DFT (PBEsol) run on Sr2AlNbO6 (space group #123), lattice fixed to that of Sr2FeNbO6 finished: calculated Eg^dir = 1.174 eV